Q: What does DFT-r2SCAN give for Zn3Co2Sc [Cmmm]?
A: The volume is 14.5 Å³/atom.

Q: What does DFT-PBEsol give for Ru3CaB2 [P6/mmm]?
A: The volume is 12.9 Å³/atom.

Task: estimate the DFT-r2SCAN result for TcNb2H [I4/mcm].
Answer: volume 13.7 Å³/atom

Q: What does DFT-r2SCAN give for Sn3Cu2Tl2Se8 [C2/m]?
A: The volume is 28.6 Å³/atom.